We ran HSE06 (relaxed in HSE06) on interstitial oxygen in amorphous InGaZnO₄ quenched at 3 K/ps (remark: a learned potential made the glass; not checked against measurements, and a related check on crystals missed) and found that its site-to-site variation (standard deviation) of the 0/-2 defect level is 0.18 eV, its site-to-site variation (standard deviation) of the 0/-1 defect level is 0.24 eV, its site-to-site variation (standard deviation) of the -1/-2 defect level is 0.28 eV, its standard deviation of ε(0/-2) − E_VBM across sites is 0.16 eV, its standard deviation of ε(0/-1) − E_VBM across sites is 0.23 eV and its standard deviation of ε(-1/-2) − E_VBM across sites is 0.27 eV.